DFT results

According to DFT-r2SCAN, Mg2HfGe3O10 [Cm] has an average bond length from Ge to its 6 closest atoms of 1.927 angstrom and an average bond length from Hf to its 6 closest atoms of 2.066 angstrom.